Calculated properties

With SOGGA, we obtain for SnPtTa4S12 [P-1] (remark: doubtful: it includes the strain energy of another functional's geometry) a mixing enthalpy with respect to C2/m PtTa2S6 and C2/m SnTa2S6 of 3.389 meV atom⁻¹.